Calculated properties

Task: estimate the PBEsol result for the band of the symmetric Si-O stretch of O bonded to C and Si (mixed with the skeletal bend at Si bonded to C and three O; the higher in wavenumber of 2 such; one mode per cell) at the reacting site after the step O-H* + SiPh(OMe)3 → O-SiPh(OMe)2* + MeOH on α-cristobalite SiO2(101) with 4.9 single silanols per nm² (1.6 nm² cell) (remark: not checked against measurements; the product may have lower forms).
Answer: integrated IR absorption intensity per cell, polarised along the surface normal 40 km/mol